Calculated properties

r2SCAN with HSE06 band edges predicts that Ni on Zr's site in ZrO2 [P42/nmc] (in the growth that favours it most, with chemical potentials relative to the elements of -1.31 eV for Ni and -8.96 eV for Zr) (remark: not checked against measurements) has a formation energy E_f of the defect with charge +1 for a Fermi level at the top of the valence band of 1.39 eV.
HSE predicts that Li on Ga's site next to S on N's site in wurtzite GaN [P63mc] (charge 0, spin 1/2, about Cs symmetry, nucleus: Ga with 4 N at 1.94 to 1.96 Å, 3.51 Å from the atom with the most spin, mean of 2 alike) has a C_Q(⁶⁹Ga) of 3.86 MHz, a quadrupolar asymmetry parameter η_Q of 0.42, an atomic spin population (Voronoi partitioning) of -0.001 electrons and a p contribution to the site's PAW-sphere spin magnetisation of -0.001 electrons.
r²SCAN gives Ge_Ti in a-Ti47N33O20 (mean over sites) (remark: not checked against measurements; a learned potential made the glass; some hops don't start from their lowest state; sites were chosen for an easy hop of the host's atom) an impurity–vacancy binding energy with a neighboring V_Ti (positive values mean attraction) of 0.18 eV, a migration barrier into a neighboring Ti vacancy of 0.56 eV and a ΔQ relative to Ti self-diffusion (ΔE_m − E_b, vacancy mechanism, E_b > 0 for attraction) of -0.55 eV.
GGA-PBEsol predicts that the band of the bend of OH bonded to two Hf (the higher in wavenumber of 2 such; 2 modes per cell) at the reacting site before the step O-H* + MoF6 → O-MoF5* + HF on (-111) facet of monoclinic HfO2 hydroxylated to 2.3 terminal and 2.3 bridging OH sites per nm² (1.3 nm² cell) (remark: not checked against measurements; other bonds also changed, which the equation doesn't show; rough, from few k-points) has an IR intensity per cell summed over both in-plane directions of 210 km/mol.
CCSD(T) with a fixed core hole on r2SCAN+rVV10 geometries gives an F atom (bonded to S; one of 6 alike) of gaseous sulfur hexafluoride (SF6) (isolated molecule) a F 1s core-electron binding energy shift (ΔCEBE) relative to F bound to H in an isolated HF molecule of 0.75 eV.
rev-vdW-DF2//r2SCAN+rVV10 predicts that the removal of one surface atom as AuF3(g) on initially bare Au(111), after adsorbing 13.7 F per nm² (0.87 nm² cell) (remark: not checked against measurements; a rebuilt layer, which a real surface needn't reach; an upper bound) has an E_removal (easiest site found, any ligands from the surface) of 2.58 eV.
r2SCAN+rVV10//rev-vdW-DF2 predicts that AlH(CH3)2* → AlH(CH3)* + CH3* on Al/Co-terminated CoAl(110) with 17.6 Co/nm² preadsorbed (0.91 nm² cell) (remark: the same calculation in rev-vdW-DF2 missed its lab check on clean surfaces' barriers; the energy of spin polarization is rev-vdW-DF2's; a lower path, on which other bonds change too, may exist; no saddle, as the path falls straight to the products; the slab's lower magnetic state isn't used; a reactant or product has no intact minimum; further bonds break past the saddle) has a barrier along the proposed path, relative to the gas-phase reactant of -2.42 eV.
rev-vdW-DF2 predicts that the band of the bend of CH bonded to two C and Ru (the 2nd highest in wavenumber of 6 such; one mode per cell) at the reacting site after the step RuCp2 → Ru(C5H5)* + C5H5* on Ir(111) covered by a quarter monolayer of fcc-hollow O in a (2×2) structure (1.0 nm² cell) (remark: such values missed their lab check in r2SCAN+rVV10; the product may have lower forms) has a harmonic frequency of 1234 cm-1.
binary-encounter-Bethe (BEB) theory on Hartree-Fock orbitals with an ωB97M-V threshold gives gaseous GeMe2F2 (name: difluorodimethylgermane) (remark: this method missed its lab check) a total electron ionization (EI) cross-section maximum of 9.79 Å².
r2SCAN + Kubo-Greenwood on PBEsol geometries gives a-Ni30Al45C25 (melt-quenched, atoms at rest) (remark: this method missed its lab check on glasses; some light atoms bonded to each other; not fully relaxed; a learned potential made the glass) a resistivity at 0 K of 254 μΩ-cm.
rev-vdW-DF2 gives near-surface outward diffusion of atomic S in the Al-terminated Al3Ti(110) slab (1.4 S atoms/nm², from its most stable site 2.15 to 5 Å deep to that on the surface) (remark: not checked against measurements; metastable, as a structure with a displaced host atom lies over 1 eV lower; the saddle leads to a state with a displaced host atom; not the effective barrier, as the route passes a lower minimum that would trap the atom) an E_TS − E_IS without zero-point energy of 0.95 eV.
LAK on r2SCAN geometries predicts that a Zn atom (bonded to 4 O; 2.67 Å from the defect) at an O vacancy holding one H (charge +1; as H on metal; the missing O was bonded to 1 Ga and 3 Zn; nearest metals Ga at 1.9 Å, Zn at 2.1 Å, Zn at 2.7 Å, Ga at 2.8 Å and Zn at 3.1 Å) in amorphous Ga-Zn-O with Ga:Zn = 1:1 (remark: such values missed their lab check; a learned potential made the glass) has a nuclear quadrupole coupling constant C_Q of ⁶⁷Zn of 33.2 MHz.
HSE06 + a hydrogenic model with r2SCAN's band mass predicts that Cd-site Y (Y_Cd) in zincblende cadmium telluride (remark: spin-orbit coupling matters here, and is left out; this method missed its lab check) has a (+1/0) defect level above the top of the valence band of 1.56 eV and a (+1/0) defect level below the bottom of the conduction band of 0.01 eV.
LC-ωPBE-D3(BJ)/SMD//B3LYP-D4 gives H3O⁺-promoted acid hydrolysis of the Si–N bond at the SiF2-NH unit of the silicon nitride model ring SiF2NH(SiH2NH) in water (3 further explicit waters, etchant at 1 mol/L, an alternative to the lowest path found, associative path) (remark: this method missed its lab check; the vibrations don't confirm a saddle; ωB97M-V's Si-N barriers are far below those from measured etch rates) an activation free energy at 25 °C (largest rise from the reactants or any earlier minimum) of 45.8 kJ mol⁻¹.
HISS predicts that an O vacancy with added NH near the interface of SiO2 on the polar faces of 4H-SiC (0.9 Å into the amorphous SiO2 from interface 1, the Si face, (0001), of 4H-SiC against SiO2) (remark: one site in one model; shallow levels aren't counted) has a thermodynamically stable charge state over the entire 4H-SiC band gap of 0.00 e.
r2SCAN-D4//ωB97X-D3(BJ) gives the gas-phase silylation Mo(CH2CHCH2)Cp(CO)2 + Si2Cl6 → Mo(SiCl3)Cp(CO)2 + SiCl3CH2CHCH2 (remark: not checked against measurements; an atom bridges the metal and another atom in the product) an enthalpy change of the reaction at 298 K of 19.9 kJ mol⁻¹.
GGA-PBEsol gives monoclinic (P21/c) HfO2 with La on 12.5% and Si on 6.25% of cation sites and compensating vacancies on 3.12% of O sites (stress-free, one quasi-random Hf26La4Si2O62 cell) (remark: not checked against measurements; a more distorted form of the stress-free monoclinic phase is lower) a minimum pseudocubic lattice parameter of 5.178 Å, an intermediate edge length of the pseudocubic cell of 5.188 Å and a longest pseudocubic lattice parameter of 5.348 Å.
PBEsol ΔSCF on r2SCAN+rVV10 geometries gives a C atom (bonded to 3 H and N; one of 8 alike) of intact adsorbed Sn(NMe2)4 on bare Pnma-NiSi(010) (shortest cell edge along b) (coverage 0.44 per nm²) (remark: not checked against measurements; the thin slab distorts; the surface is metastable, as it has a lower form; at best metastable, as a reacted form is lower; a charge-transfer final state, so the main line may lie higher) a Fermi-referenced carbon 1s binding energy plus the adsorbate-free surface's work function, minus the 1s binding energy of carbon bonded to 3 H and N in gaseous Sn(NMe2)4 of -1.00 eV.
PBE0-D3(BJ)//ωB97X-D3(BJ) predicts that an intermediate of the gas-phase addition Nb((CH3)3CN)(N(CH3)2)3 + BH3 → NbH(BH2NC(CH3)3)(N(CH3)2)3 (singlet, with both the old and the new bonds) (remark: not checked against measurements) has a relative enthalpy ΔH at 298 K (isolated reactants taken as zero) of -173.4 kJ mol⁻¹.
r2SCAN+rVV10//rev-vdW-DF2 predicts that the reaction 27 HfSi(s) + Hf(CH3O)(MeCp)2(CH3)(g) → 27/2 HfSi2(s) + 1/2 HfO2(s) + 14 HfC(s) + 10 H2(g) (remark: this method missed its lab check, putting depositions too far uphill) has a ZPE-uncorrected reaction energy (electronic energies only) of -7.45 eV, a free energy of reaction, ΔG_r, at 200 °C and a partial pressure of 1 bar for each gas of -14.75 eV, a free energy of reaction, ΔG_r, at 300 °C and a partial pressure of 1 bar for each gas of -15.72 eV and a free energy of reaction, ΔG_r, at 400 °C and a partial pressure of 1 bar for each gas of -16.74 eV.
rev-vdW-DF2 predicts that the reaction SiH2Cl2* → SiHCl2* + H* on Si-terminated IrSi(011) (axes b < a < c) precovered with 5.1 F per nm² (1.57 nm² cell) (remark: this method missed its lab check on clean surfaces' barriers; any barrier to entering the layer is left out) has an E_a,app (from the gas-phase reactant) of -0.50 eV.
LAK ΔSCF on r2SCAN geometries predicts that an O atom (of a hydroxyl; neighbours Ga at 1.88 Å (which has 5 O), Ga at 2.09 Å (5 O); H at 0.990 Å; 0.99 Å from the defect) at interstitial H (charge -1; as a hydroxyl; nearest metals Zn at 2.3 Å, Ga at 2.3 Å, Ga at 2.4 Å, Ga at 2.7 Å and Ga at 3.0 Å) in amorphous Ga-Zn-O with Ga:Zn = 5:1 (remark: a learned potential made the glass; metals trap two of the electrons; includes a lasting rearrangement of the glass; without the cell's charged background, about 0.2 eV higher per unit of positive charge) has an O 1s chemical shift in binding energy, referenced to the average of all O sites in the defect-free film of 1.12 eV.
RPBE ΔSCF on r2SCAN+rVV10 geometries gives a C atom (in C4H12N2Ti; bonded to 3 H and N; C-N 1.44 Å; one of 3 alike) of the adsorbed product of the step Ti(NMe2)3* → Ti(NMe2)2* + NMe2* (earlier: Ti(NMe2)4 dissociates at its bond to NMe2) on clean Cu(111) (coverage 1.14 per nm²) (remark: not checked against measurements; the product may have lower forms) a core-level C 1s binding-energy shift (relative to C bonded to 3 H and N in gaseous Ti(NMe2)4, a mean over 8 such atoms, after adding the adsorbate-free surface's work function) of -0.39 eV.
r2SCAN+rVV10 predicts that an O atom (bonded to 2 Si of the surface) of reacted N2O (split into N2 (with no bond to the surface) and O (on Si)) on Si0.5Ge0.5(100)-(2×1), with one Cl on each dimer atom (coverage 0.82 per nm²) (remark: one random arrangement of the alloy; other products may be lower) has a smallest r(O–Si) to a substrate atom of 1.63 Å, a d_max(O–Si) to the surface of 1.65 Å and a height above the topmost non-hydrogen atom of the adsorbate-free surface of -2.2 Å.
LAK on r2SCAN geometries gives an O atom (bonded to 2 In and 1 Ga; 3.97 Å from the defect) at interstitial H (charge -1; as H on metal; nearest metals In at 1.9 Å, In at 2.0 Å, Zn at 2.5 Å, In at 3.0 Å and In at 3.6 Å) in amorphous mixed oxide of indium, gallium and zinc in the atomic proportions 10:1:1 (remark: such values missed their lab check; a learned potential made the glass; usually not the lowest form at this charge) a NQCC C_Q for ¹⁷O of 5.03 MHz.
r2SCAN+rVV10 predicts that a CuInP2S6-type monolayer of CuScP2Se6 (in a form that is antipolar, with alternate rows of cells reversed, on the polar form's lattice) (remark: not checked against measurements) has a relative energy (polar phase taken as zero) of -63.2 meV per 10-atom cell.
LAK on r2SCAN geometries gives a Zn atom (bonded to 5 O at 1.97 to 2.46 Å) in amorphous mixed oxide of indium, gallium and zinc in the atomic proportions 2:1:2 (defect-free, quenched sample 7) (remark: such values missed their lab check; a learned potential made the glass) a nuclear quadrupole coupling constant C_Q of ⁶⁷Zn of -19.6 MHz.
r²SCAN predicts that Cu-site Zn (Zn_Cu) in cuprite (cuprous oxide) (charge -1) (remark: such values missed their lab check, which had only other elements) has a Cu 2p XPS binding energy shift from the pristine host (initial-state approximation, one atom 2.5 Å away from the defect center) of -0.57 eV, a copper 2p initial-state chemical shift in binding energy, referenced to the perfect lattice and averaged over the 2 atoms in the lower-valued of 2 distinct sets lying 2.7 Å from the centre of the defect of -0.56 eV, an initial-state Cu 2p core-level binding energy shift relative to the pristine crystal, averaged over 2 atoms at 2.7 Å from the defect center (higher value of 2 inequivalent site types at that distance) of -0.45 eV, a Cu 2p core-electron binding energy shift ΔCEBE referenced to defect-free bulk (initial-state model, mean of 2 atoms at a distance of 3.1 Å from the defect centre) of -0.51 eV, a Cu 2p XPS binding energy shift from the pristine host (initial-state approximation, one atom 3.4 Å away from the defect center) of -0.55 eV and a Cu 2p core-electron binding energy shift ΔCEBE referenced to defect-free bulk (initial-state model, mean of 2 atoms at a distance of 3.5 Å from the defect centre) of -0.48 eV.
HSE06 on r2SCAN+rVV10 geometries gives polar orthorhombic (Pca21) Hf0.5Zr0.5O2 with Ba on 3.12% of the cation sites and compensating vacancies on 1.56% of the O sites ((001) film at +1% biaxial strain, one quasi-random Zr16Hf15BaO63 cell, uniform polarization reversal through the tetragonal structure) (remark: not checked against measurements; the tetragonal structure is distorted) a ferroelectric switching energy barrier of 51.4 meV per formula unit.
r2SCAN+rVV10 predicts that Zn6 cluster adsorbed on the bare (100) surface of distorted cubic TaN (unreacted with the surface) (remark: this method missed its lab check; a larger cell may hold a lower, longer shape; the slab's magnetism may be an artefact; a soft, vacancy-free slab, unlike the real crystal) has an energy of the non-flat (heaped or upright) geometry referenced to the flat-lying geometry of 0.55 eV.
HSE06 on r2SCAN geometries gives substitutional Al on the Si site at the Si-core vacancy-type Frank partial in SiC (silicon carbide) [#186] (4H polytype, Burgers vector 1/4[0001], line along ⟨11-20⟩, fault plane (0001), lowest core structure found, one defect per 12.3 Å of line) (remark: the same calculation in r2SCAN missed its lab check in Si; the clean core has a lower form, which was corrected for) a binding energy to the dislocation (positive = attractive) at a Fermi level 0.59 eV above the VBM of 2.56 eV and a binding energy to the dislocation (positive = attractive) at a Fermi level 2.27 eV above the VBM of 0.68 eV.
LAK on r2SCAN geometries predicts that AlAs (F-43m) with Ge on 3.12% of the As sites (6.8×10²⁰ cm⁻³) (periodic array of neutral dopants, at the undoped r2SCAN lattice, no spin-orbit coupling) (remark: not checked against measurements; the mass is rough, as the band is strongly mixed) has a zone-folding-corrected Fermi velocity ratio v_F(doped)/v_F(undoped band) of 1.